TiNbRh6In4 [I4/mmm]
functional: LDA
remark: doubtful: it includes the strain energy of another functional's geometry
E_mix (ref. TiRh3In2 and NbRh3In2, both P4/mmm): 29.05 meV/atom